First-principles data

Formula, System, Theory, ⁶⁹Ga quadrupole coupling constant [MHz], Voronoi atomic spin population ρ [electrons]
hexagonal GaN, "Ge_N, charge 0, spin 1/2, about C1 symmetry, nucleus: Ga with 3 N at 1.95 Å and 1 Ge at 2.24 Å, 2.24 Å from the atom with the most spin", DD-PBE0 on HSE06 geometries, -11.6, 0.001